{"formula": "BaSe2O6", "sg": "R3", "xc": "HSE06+D3(BJ)", "average volume per atom [Å^3/atom]": 23.5}
{"formula": "famatinite-type Cu₃AsSe₄", "xc": "DFT-LDA", "remark": "without LO-TO splitting", "highest optical phonon frequency at Γ [cm-1]": 234}
{"formula": "SiBiTe₃", "sg": "P-31m, no. 162", "xc": "PET-OMAD-S+D3(BJ) (machine-learned potential)", "average volume per atom [Å^3/atom]": 29.7}
{"formula": "BaMg₂PAs", "sg": "P3m1, no. 156", "xc": "DFT (PBEsol)", "remark": "without LO-TO splitting", "highest optical phonon frequency at Γ [cm-1]": 293}